Computed values

- MnCuAl2 in P4/mmm: DFT (r2SCAN) plasma frequency 4.63 eV, rms Fermi velocity 6.01 ×10⁵ m/s, resistivity times mean free path 14.5 ×10⁻¹⁶ Ω m², lowest plasma frequency 4.46 eV, highest plasma frequency 4.71 eV, resistivity times mean free path along best axis 14.3 ×10⁻¹⁶ Ω m²
- SrZrAs2 in R3m: r²SCAN+rVV10 plasma frequency 1.75 eV, rms Fermi velocity 4.46 ×10⁵ m/s, resistivity times mean free path 77.1 ×10⁻¹⁶ Ω m², lowest plasma frequency 1.06 eV, highest plasma frequency 2.01 eV, resistivity times mean free path along best axis 61.4 ×10⁻¹⁶ Ω m²